DFT results

Within v2-sregTM, a (010) film of YPt2In (ca. 9 Å thick, in the ordered crystal's own setting) is found to have an E_vac − E_F of 4.21 eV.
a rhombohedral Rh4Co(10-11) slab (R-3m) (film thickness 6.9 Å) was studied in BEEF-vdW, where its E_vac − E_F equals 4.94 eV.
Within HSE06, a tetragonal PtCu3(100) slab (I4/mmm) (film thickness 7.4 Å) (remark: doubtful) is found to have an E_vac − E_F of 4.74 eV.
Within r2SCAN, the (11-20) surface of ThSi2 (P6/mmm) (12.3 Å film) is found to have an E_vac − E_F of 3.65 eV.